compound; symmetry; case; observed; functional; remark; result
Hf3Si2; P4/mbm; +0.5% biaxial strain in the (001) plane; -; vdW-DF-cx; -; "density of states within about 0.2 eV of the Fermi level 0.710 states/eV per atom; energy relative to the unstrained cell 0.651 meV/atom; mean in-plane stress, positive in tension 1.103 GPa"
hexagonal YScNi4Ga2; P-6m2, No. 187; -; -; r2SCAN+rVV10; -; energy of formation -0.6 eV per atom
cubic perovskite BaMoO3; Pm-3m; -1% uniaxial strain along [111]; -; HSE06; -; lowest optical phonon at the zone centre (negative if imaginary) 142.2 cm⁻¹
Mg4PdAu3Al2; C2; -; -; MACE-MPA-0 (machine-learned potential); -; "transverse speed of sound in a polycrystal 1.946 km/s; elastic Debye temperature 244.8 K"
tetragonal Cd4ZnSeTe4; I-4m2, No. 119; -; -; r2SCAN+rVV10+SOC; -; volume 32 Å³ per atom
tetragonal CaOs2Al3; P4/mmm, No. 123; -; -; HSE06; -; volume 17 Å³ per atom
cubic PbNbO3; Pm-3m, No. 221; -; -; RPA@r2SCAN; doubtful: it includes the strain energy of another functional's geometry; energy of formation -2.1 eV per atom
TiCuAl2; P4mm; -; -; PBEsol; -; calculated band gap 0.0 eV
trigonal InAl2NAs2; P3m1, No. 156; (0001) biaxial strain, ε = -1%; -; r²SCAN; -; lowest optical phonon at the zone centre (negative if imaginary) 58.26 cm⁻¹
NiAs-type IrSn; P63/mmc; +1% biaxial strain in the (11-20) plane; -; HSE06; without LO-TO splitting; top optical phonon 174 cm⁻¹
rhombohedral In2Ga2Al3As7; R3m, No. 160; -; -; PBE0-1/3+SOC; -; calculated band gap 2.0 eV
orthorhombic ZnSiN2; Pna21; +1.8% shear strain between [001] and [100]; -; vdW-DF-cx; -; "energy relative to the unstrained cell 0.956 meV/atom; shear stress 1.624 GPa"
monoclinic Ac2Lu2Te5S; Cm, No. 8; (010) in-plane biaxial strain of -2.4%, no out-of-plane cell relaxation; -; HSE06; -; "calculated smallest direct gap 1.228 eV; energy relative to the unstrained cell 14.89 meV/atom; mean in-plane stress, positive in tension -3.190 GPa"
Na3LiZn2Ge2Se8; P1; -; -; PBEsol; -; volume 26 Å³ per atom
lithium niobate-type magnesium titanate; -; -; MgTiO3 (R-3): static permittivity 17; PBEsol; -; static permittivity 23
tetragonal SrAg2S2; I4_1/amd, No. 141; +2% [110] uniaxial strain; -; r²SCAN; -; volume 24 Å³ per atom